First-principles data

- zinc blende AlAs (F4̄3m), -0.8% biaxial strain in the (110) plane: WC orientationally averaged effective hole mass (harmonic average) 0.234 mₑ
- ordered Ga₀.₂₅Al₀.₇₅Sb (I4̄2m): PBEsol orientationally averaged effective hole mass (harmonic average) 0.139 mₑ
- CaF2 (Fm-3m), at 5 GPa: LDA orientationally averaged effective hole mass (harmonic average) 1.800 mₑ
- half-Heusler ScNiSb, at 10 GPa: LDA+SOC (remark: doubtful: the gap is so narrow that the bands may be inverted) orientationally averaged effective hole mass (harmonic average) 0.403 mₑ
- ordered Zr₀.₇₅Ti₀.₂₅NiSn (P4̄3m): PBE orientationally averaged effective hole mass (harmonic average) 0.693 mₑ, G_VRH 72.11 GPa, Young's modulus E in the Hill approximation 180.9 GPa, maximum phonon frequency at Γ (simulation cell) 233.5 cm⁻¹, ν_VRH 0.255, longitudinal sound velocity vl (polycrystalline) 5.383 km s⁻¹
- InBN₂ (P4̄m2): PBE orientationally averaged effective hole mass (harmonic average) 0.270 mₑ
- MgHg2S3 (I-4m2): r2SCAN orientationally averaged effective hole mass (harmonic average) 0.295 mₑ
- Ga₂AlP₂Sb (I4̄m2): WC orientationally averaged effective hole mass (harmonic average) 0.159 mₑ
- wurtzite ZnO, +3.6% biaxial strain in the (0001) plane: r2SCAN orientationally averaged effective hole mass (harmonic average) 0.539 mₑ; vs experiment: unstrained ZnO (P63mc): hole mass 0.59 m_e (overall value)
- Ga₂AlN₃ (P3m1), +2% biaxial strain in the (0001) plane: PBE orientationally averaged effective hole mass (harmonic average) 0.474 mₑ, energy relative to the unstrained structure 11.26 meV/atom, average in-plane stress (tensile positive) 8.003 GPa
- calcite-type MgCO₃, +1% biaxial strain in the (0001) plane, other dimensions held: PBE+D4 orientationally averaged effective hole mass (harmonic average) 3.770 mₑ, energy relative to the unstrained structure 1.894 meV/atom, average in-plane stress (tensile positive) 3.008 GPa
- rock-salt MgS (Fm-3m), +2% biaxial strain in the (001) plane, other dimensions held: PBE orientationally averaged effective hole mass (harmonic average) 0.497 mₑ
- zinc-blende GaP (F-43m), at 8 GPa: PBEsol orientationally averaged effective hole mass (harmonic average) 0.228 mₑ, G_VRH 55.39 GPa, Young's modulus E in the Hill approximation 143.8 GPa, elastic stiffness c11 168.0 GPa, elastic stiffness c12 94.05 GPa; vs experiment: GaP (F-43m) at ambient pressure: shear modulus 56.5 GPa, Young's modulus 140 GPa; GaP (cubic, F-43m) at ambient pressure: C11 140.5 GPa; GaP (sphalerite, F-43m) at ambient pressure: hole mass 0.67 m_e; GaP (zinc blende, F-43m) at ambient pressure: C12 62.03 GPa (300 K)
- ZrSiC₂ (P6₃mc): PBEsol orientationally averaged effective hole mass (harmonic average) 0.705 mₑ
- CaSeO₄ (I4₁/a): PBEsol (remark: doubtful) orientationally averaged effective hole mass (harmonic average) 6.528 mₑ
- NaSbF6 (Fm-3m): r2SCAN (remark: doubtful) orientationally averaged effective hole mass (harmonic average) 4.837 mₑ
- GaInN2 (R-3m): WC (remark: doubtful) orientationally averaged effective hole mass (harmonic average) 0.594 mₑ
- chalcopyrite LiGaTe₂, at 1 GPa: PBEsol orientationally averaged effective hole mass (harmonic average) 0.328 mₑ, G_VRH 12.34 GPa, Young's modulus E in the Hill approximation 33.02 GPa, elastic stiffness c11 44.83 GPa, elastic stiffness c12 24.60 GPa
- BN (F4̄3m), at 2 GPa: r2SCAN orientationally averaged effective hole mass (harmonic average) 0.502 mₑ
- InCl (Fm3̄m): PBE+SOC orientationally averaged effective hole mass (harmonic average) 0.338 mₑ
- γ-CuI (F4̄3m): PBEsol orientationally averaged effective hole mass (harmonic average) 0.364 mₑ, G_VRH 16.64 GPa, Young's modulus E in the Hill approximation 45.07 GPa, elastic stiffness c11 64.23 GPa, elastic stiffness c12 44.98 GPa; vs experiment: hole mass 1.4 m_e (γ), C11 45.1 GPa (sphalerite), C12 30.7 GPa (sphalerite)
- oldhamite (CaS), at 4 GPa: PBEsol orientationally averaged effective hole mass (harmonic average) 0.453 mₑ, G_VRH 47.19 GPa, Young's modulus E in the Hill approximation 117.7 GPa, elastic stiffness c11 179.4 GPa, elastic stiffness c12 26.85 GPa
- ordered Mg₀.₅Zn₀.₅O (R3̄m): rSCAN orientationally averaged effective hole mass (harmonic average) 1.099 mₑ
- zinc blende ZnS, +2% uniaxial strain along [110]: PBE+D3 orientationally averaged effective hole mass (harmonic average) 0.384 mₑ, energy relative to the unstrained structure 1.924 meV/atom, stress along the uniaxial loading direction (positive for tension) 1.608 GPa; vs experiment: unstrained ZnS (zincblende, F-43m): hole mass 0.59 m_e (300 K)